DFT results

When PtSi(100)/AlN(101̄0) is calculated with r2SCAN+rVV10, the smallest cross-interface atomic separation is 1.76 angstrom and the interface dipole barrier is 0.809 eV.
When YGe₃(021)/BeS(110) is calculated with r2SCAN+rVV10, the smallest cross-interface atomic separation is 2.22 angstrom and the interface dipole barrier is -0.143 eV.